We ran transition-state theory on ωB97M-V//r²SCAN+rVV10 on HfCl4 adsorbed on a full inhibitor layer of aniline (bound by aniline → C6H6N* + H*; 1.7 per nm²) on bare amorphous HfO2 surface (1.19 nm² surface unit cell, gas-phase pressure of 10 Pa) (remark: not checked against measurements; one patch of a glass that a learned potential made; with estimated vibrations) and found that its log10 of the fractional coverage of physisorbed or chemisorbed intact molecules in equilibrium with the gas at 250 °C, not counting reactions is 0.0.